Computed values

CCSD(T)//PBE0-D3(BJ) gives the gas-phase reaction S(OtBu)2 → S(OH)(OtBu) + Me2C=CH2 (remark: not checked against measurements) a ΔrH(298 K) of 76.9 kJ mol⁻¹. harmonic transition-state theory on r2SCAN+rVV10//rev-vdW-DF2 predicts that the reaction Al(hfac)(CH3)2* → Al(CH3)2* + hfac* on Al-terminated θ-CuAl2(001) (hfac: hexafluoroacetylacetonate) (remark: the same calculation in rev-vdW-DF2 missed its lab check on barriers; the surface itself rearranges) has a log10 of the site-normalized backward rate constant in s⁻¹ at unit coverages, 300 °C of 9.8. LAK ΔSCF on r2SCAN geometries predicts that the O atom (of those within 4 Å) whose 1s level changes most at an O vacancy holding one H (charge -1; with two electrons trapped on metals) in amorphous oxide of In and Zn in the atomic ratio 1:3 (remark: not checked against measurements; a learned potential made the glass; most sites may ionize in a larger cell; some sites include a lasting rearrangement of the glass; most sites are probably less stable than at charge +1) has an O 1s ΔBE spread (1σ over 9 sites) of 0.71 eV. RPBE//rev-vdW-DF2 gives CH3C(C)NH adsorbed on Rh(111) (remark: the same calculation in rev-vdW-DF2 missed its lab check) an E_f [CH4(g)/NH3(g)/H2(g) reference] of 4.02 eV. r2SCAN+rVV10//rev-vdW-DF2 gives the reaction WH2Cp2* + H* → WHCp2* + H2* on W(110) (remark: this method puts whole depositions too far uphill) a ΔE_rxn (species adsorbed separately) of 0.92 eV. r²SCAN gives layered hexagonal (held flat) Zn0.67Mg0.33O with uncompensated vacancies on 2.08% of the O sites (relaxed lattice parameters and positions (zero stress), one Zn32Mg16O47 SQS, no configurational averaging) (remark: not checked against measurements) a lattice constant a of 3.438 Å and a c lattice parameter of 4.350 Å. scalar-relativistic r2SCAN gives an isolated pair of neutral Li and Cr atoms (lowest electronic state found, classical scattering by the repulsive part of the potential, by centre-of-mass energy) (remark: not checked against measurements) a momentum-transfer cross section at 100 eV of 1.54 Å², a momentum-transfer cross section at 300 eV of 0.742 Å², a momentum-transfer cross section at 1000 eV of 0.297 Å² and a momentum-transfer cross section at 3000 eV of 0.109 Å². r2SCAN+rVV10 gives the Zr_Mo-V_Te defect pair in a free-standing 2H-MoTe2 monolayer (remark: such values missed their lab check) a (-/2-) level relative to the valence band maximum of 1.12 eV, a (-/2-) level's depth below the conduction band minimum of 0.05 eV and a (-1/-2) charge transition level relative to the vacuum level of -3.96 eV. r2SCAN-D4//rev-vdW-DF2 gives solid Ti2(C6H18N4Si)2(NMe2)4 (C6H18N4Si has SMILES CN(C)[Si]([N-2])(N(C)C)N(C)C) (molecular crystal, sp. gr. P-1, Z(primitive) = 1) (remark: the same calculation in rev-vdW-DF2 missed its lab check on differences between like compounds; melting and decomposition are ignored; this method overstates metal-organics' vapor pressures, on average over tenfold) a log10 vapour pressure (Pa) at 25 °C of -5.5, a log10 vapour pressure (Pa) at 150 °C of 2.0, a log10 vapour pressure (Pa) at 200 °C of 3.9, a log10 vapour pressure (Pa) at 250 °C of 5.4 and a temperature for a sublimation pressure of 1 Torr of 426 K. rev-vdW-DF2 on r2SCAN+rVV10 geometries predicts that one Hf atom on free-standing monolayer 1T-PtSe2 with two Se vacancies, one in each face and as close as they can be (remark: not checked against measurements; a lower state that displaces an atom of the sheet isn't counted) has a through-plane migration barrier across the sheet from the deepest site of 1.20 eV. scalar-relativistic ωB97M-V gives an isolated system of one neutral magnesium atom and one neutral germanium atom (pair energy minus the sum of the isolated-atom energies, lowest state found) (remark: not checked against measurements) an interatomic potential energy U(r) at r = 0.5 Å of 768.5 eV, an interatomic potential energy U(r) at r = 0.6 Å of 454.0 eV, an interatomic potential energy U(r) at r = 0.7 Å of 270.6 eV, an interatomic potential energy U(r) at r = 0.8 Å of 161.0 eV, an interatomic potential energy U(r) at r = 0.9 Å of 98.99 eV and an interatomic potential energy U(r) at r = 1 Å of 63.53 eV. rev-vdW-DF2//r2SCAN+rVV10 gives the removal of one surface atom as IrCl2(g) on Ir(111), with a quarter layer of O in fcc hollows (2×2), after adsorbing 11.8 Cl per nm² (1.02 nm² cell) (remark: not checked against measurements; a rebuilt layer, which a real surface needn't reach; an upper bound; its electronic state is in doubt; r2SCAN+rVV10's magnetism here may be an artefact) an energy cost of removal at the easiest site found, with any ligands abstracted from the surface of 4.16 eV. RPBE predicts that TaN (space group P-6m2) (WC-type, uniaxial compression along [2-1-10], other stress components relaxed) (remark: past the first instability in r2SCAN) has a true stress in compression at 22% strain of 259.8 GPa, a true stress in compression at 22.6% strain of 268.5 GPa, a true stress in compression at 23.3% strain of 263.4 GPa and a true stress in compression at 24% strain of 251.7 GPa. RPBE + Boltzmann transport with electron-phonon scattering predicts that Li2AgSn (space group F-43m) (remark: the same calculation in r2SCAN missed its lab check on Hall coefficients for a constant mean free path) has an ordinary Hall effect (OHE) coefficient at 295 K (weak field, negative for electrons) of 2.63 ×10⁻¹⁰ m³/C and a Hall mobility limited by electron-phonon scattering at T = 295 K of 24 cm²/(V s). ωB97X-D3(BJ) gives gaseous nacnac (name: the neutral radical of the N,N'-dimethyl-2,4-pentanediiminato ligand) an algebraically smallest Hirshfeld charge of an individual CH3 moiety of 0.05 e, a Hirshfeld charge of the most positive CH3 group of 0.08 e, a Hirshfeld charge per N atom of -0.18 e, a lowest Hirshfeld charge on any C atom not bonded to H of 0.05 e, a maximum partial charge (Hirshfeld) on one C with no bonded H neighbors of 0.06 e and a Hirshfeld group charge of CH of 0.03 e. r²SCAN gives t-Hf0.5Zr0.5O2:Mg (P42/nmc) with 3.12% Mg on the cation sublattice and 1.56% charge-compensating V_O on the O sublattice (coherent with the (111) plane of the polar phase at -1% biaxial strain, in its own most stable orientation, one SQS supercell (Zr16Hf15MgO63)) (remark: the same calculation in r2SCAN+rVV10 missed its lab check; the tetragonal cell is distorted, and is tetragonal only on average) a relative energy (polar Pca2_1 film = 0) of 33.9 meV per formula unit. HSE06-D3(BJ)//r2SCAN+rVV10 with a CCSD(T) cluster correction predicts that the etch step (*Si)GeF3 + HF(g) → *SiH + GeF4(g) (HF breaking the last Ge-Si back bond) on (111)-oriented silicon in which every top surface atom carries one H atom (1.15 nm² surface cell) (remark: r2SCAN+rVV10 missed its lab check on barriers; a lower path may exist) has an activation barrier relative to the adsorbed reactants of 2.46 eV, a TS energy relative to isolated reactants of 2.17 eV and a reverse activation energy relative to the adsorbed products of 2.03 eV. rev-vdW-DF2//r2SCAN+rVV10 predicts that GaCl3 adsorbed on bare β-Ga2O3(010) (coverage 0.73 per nm², reacted: split into GaCl2 (on Ga and O) and Cl (on Ga), 1 Ga-Cl bond opened) (remark: not checked against measurements; counts from the monomer, though the vapour can be largely dimers; the surface is metastable, as it has a lower form; other products may be lower) has a reactive chemisorption energy, gas-phase reference (negative = exothermic) of -3.37 eV. r2SCAN-D4//ωB97X-D3(BJ) predicts that ZrCl2(OH)2 → ZrCl(OH)2 + Cl (gas phase) (remark: not checked against measurements) has a BDE(0 K) of 5.07 eV. r2SCAN+rVV10 predicts that the band of the symmetric N-H stretch of weakly hydrogen-bonded NH2 bonded to Si (3 modes per cell) at the reacting site after the step N-H* + SiMe3(NMe2) → N-SiMe2(NMe2)* + CH4 on NH2/NH-terminated β-Si3N4(0001) (6.0 NH2 nm⁻², 6.0 NH nm⁻²) (cell area 1.5 nm²) (remark: such values missed their lab check in r2SCAN+rVV10; the product may have lower forms; rough for a hydrogen-bonded group) has an anharmonic frequency (Morse estimate) of 3326 cm⁻¹. RPBE gives Sn at the (11-21)[1-100] symmetric tilt grain boundary in hcp Ru (1.19 solute atoms per nm²) (remark: the same calculation in r2SCAN missed its lab check) a lowest segregation energy E_seg,min with respect to the most stable solute site in bulk Ru (negative if bound) of -0.50 eV. In experiments on C (P63/mmc), the band gap is 0.0 eV (graphite, 0 K). rev-vdW-DF2 gives graphite (C) (space group P63/mmc) (remark: on a k-mesh that can miss the band edges) a calculated band-gap energy of 0.4 eV. rev-vdW-DF2 gives CH3F* on Al-terminated RuAl(100) a shortest F–Al bond length between adsorbate and surface of 2.20 Å, a max. C-H bond length (adsorbate) of 1.10 Å and a length of the C–F bond in the adsorbed state of 1.44 Å. r2SCAN+rVV10 on r2SCAN geometries gives the recoil ejection of Al from the surface of clean AlN(10-10) (Al bonded to 3 N atoms of the slab and 0.21 Å lower than the highest atom, initial velocity along the outward normal, 0.93 nm² supercell, T = 0 K) (remark: not checked against measurements) an energy to remove a neutral Al atom to infinity without relaxation of 11.90 eV. r²SCAN predicts that S_Sc at the Σ5 (310)[001] STGB in L1₂ Al3Sc (solute at the Sc site with the most free volume, 1 atom per 1.06 nm²) (remark: not checked against measurements; the solute relaxes over 1 Å off that site) has an E_seg relative to a substitutional site in bulk Al3Sc (negative if bound) of -1.19 eV. rev-vdW-DF2 gives the NHNH/Pt(111) adsorption system a change in zero-point energy upon adsorption of 0.08 eV, a Bader net charge Q_ads of -0.22 e, a work-function difference between the surface with and without the adsorbate, one adsorbate per 1.29 nm² of -0.72 eV and a highest-frequency harmonic mode of the adsorbate of 3310 cm⁻¹. RPBE predicts that Nb solute atom in the [001]-tilt Σ5 (310) symmetric grain boundary of bcc Mo (solute coverage of one atom per 0.78 nm²) (remark: only its sign in r2SCAN was checked against measurements) has a Rice-Wang strengthening energy per solute atom (positive = strengthening, negative = embrittling), solute in its most stable site on either fracture surface of -0.10 eV. RPBE gives an O vacancy near the interface of amorphous Al2O3 on bixbyite In2O3(001) (4.8 Å into the bixbyite In2O3 from interface 2, total charge 0, reaction: the O vacancy + H2 → 2 H on its cations) (remark: one path at one site in one model; not checked against measurements) a ΔE_IS vs. neutral site + H2(g) of 1.79 eV, a TS energy referenced to the separated reactants, neutral site and gas-phase H2 of 2.49 eV and a final-state energy on the reaction path, measured from the unreacted neutral site and isolated H2 of 1.29 eV. TASK on r2SCAN geometries gives 4H-SiC (P63mc) doped with boron to 1.0×10²¹ cm⁻³ (2.08% of the silicon sites) (periodic neutral impurity centers of 3m symmetry, hexagonal site with a first shell of 4 C, pristine r2SCAN lattice vectors, non-SOC calculation) (remark: the same calculation in HSE06 missed its lab check; another form is close in energy, and other methods may prefer it) an optical effective mass of the valence-band holes of 1.03 m_e and an unscreened plasma energy ħω_p of 1.16 eV. PBE0-D3(BJ)/SMD//B3LYP-D4 predicts that Si(OH)2F–OSi(OH)3 + H2O (aqueous Si–O cleavage assisted by HF, SiO2 cluster model) (explicit solvation by 3 further H2O, 1 mol dm⁻³ etchant, by an associative mechanism) (remark: this method missed its lab check) has a free energy of the pre-reaction complex with respect to the isolated reactants at 25 °C of 6.5 kJ mol⁻¹, a Gibbs free energy of the intermediate (adduct) relative to the separated reactants at 25 °C of 43.1 kJ mol⁻¹, a Gibbs free energy of TS2 (Si–O bond cleavage with 3 H transfers) relative to the separated reactants at 25 °C of 78.1 kJ mol⁻¹ and a Gibbs free energy change from the separated reactants to the product complex at 25 °C of 18.3 kJ mol⁻¹. transition-state theory on optB88-vdW//r2SCAN+rVV10 predicts that tricarbonyl(trimethylenemethane)ruthenium adsorbed on a full inhibitor layer of (dimethylamino)trimethylsilane (bound by SiMe3(NMe2) + H* → SiC3H9* + C2H7N; 3.9 per nm²), less one molecule per cell, on OH-terminated amorphous Ta2O5 (4.7 OH nm⁻²) (1.27 nm² supercell) (remark: not checked against measurements; one patch of a glass that a learned potential made; the slab has a lower form; with estimated vibrations) has a common logarithm of k_des in s⁻¹ for the molecularly adsorbed species leaving intact at 150 °C of 11.0 and a common logarithm of k_des in s⁻¹ for the molecularly adsorbed species leaving intact at 250 °C of 12.3. r²SCAN predicts that the Σ13 (431)[-111] symmetric tilt grain boundary in diamond-cubic Ge has a largest cavity radius, center to nearest nucleus of 2.80 Å.